Simulation summary

Compound  Symmetry  Case  Method  Result  experiment
Ta<sub>3</sub>Mn<sub>3</sub>B<sub>2</sub>C  P-62m  -  DFT (PBE)  average volume per atom 10.9 Å^3/atom  -
GdRu3B2  P6/mmm  -  r2SCAN meta-GGA  maximum local magnetic moment 7.12 μ_B; magnetisation μ<sub>0M</sub> 0.96 T; abs((N_↑ − N_↓)/(N_↑ + N_↓)) at E<sub>F</sub> 18 %; energy advantage of parallel spin alignment over the best alternative arrangement 19 meV per magnetic atom  -
FeSbOF6  Cc  -  r2SCAN+U  computed electronic band gap 3.34 eV  -
Sr<sub>2</sub>GaSbO<sub>6</sub>  I4/m  -  DFT (PBE)  total magnetic moment per atom 0.00 μB per atom  -
Ba<sub>3</sub>CoFe<sub>2</sub>O<sub>9</sub>  R-3m  -  r2SCAN meta-GGA  total magnetic moment per atom 0.47 μB per atom  -
HfInB  P-3m1  nonmagnetic calculation  r2SCAN meta-GGA  heat of formation -0.58 eV/atom  -
MnSe  P6<sub>3</sub>mc  -  DFT (PBE)  crystallographic density D<sub>x</sub> 4.53 g/cm^3; formation energy with respect to competing phases 5 meV/atom; E<sub>coh</sub> per atom 3.70 eV/atom  MnSe (Fm-3m): density 5.55 g/cm³ (288 K); MnSe (α, Fm-3m): cohesive energy 697.9 kJ/mol (0 K, mass spectrometry)
Ti2TeCl4  C2/c  -  r2SCAN+U+rVV10  computed electronic band gap 1.24 eV  -